Simulation summary

[r2SCAN0] Cd4S6SeZn3 (R3m, rhombohedral), at 4 GPa: calculated band gap = 2.8 eV
[HSE06] TiZn (Cmmm) (remark: doubtful: it includes the strain energy of another functional's geometry): energy of formation = -0.2 eV/atom
[MACE-MPA-0 (machine-learned potential)] Ag2RhTi (I4/mmm, tetragonal): elastic constant C44 = 63.04 GPa, Poisson's ratio (Hill average) = 0.347
[HSE06] N6TiZr5 (P4/mmm, tetragonal): volume = 12 Å³/atom
[PET-OMAD-S (machine-learned potential)] N6Ta5W (P-6, hexagonal): volume = 11 Å³/atom
[r2SCAN] FeMn2Ni (Pmm2, orthorhombic), at 4 GPa: volume = 10 Å³/atom
[r2SCAN+rVV10+SOC] CdSn2As2 (R-3m): volume = 24 Å³/atom
[PBEsol] zinc-blende cadmium telluride, at 1 GPa: Poisson's ratio (Hill average) = 0.366, longitudinal speed of sound in a polycrystal = 3.284 km/s, transverse speed of sound in a polycrystal = 1.509 km/s, elastic Debye temperature = 157.1 K; vs experiment: CdTe (zinc blende, F-43m) at ambient pressure: Debye temperature = 163 K (from elastic constants); CdTe (zincblende, F-43m) at ambient pressure: Poisson's ratio = 0.41, longitudinal speed of sound = 3.4 km/s (300 K), transverse speed of sound = 1.7 km/s (300 K)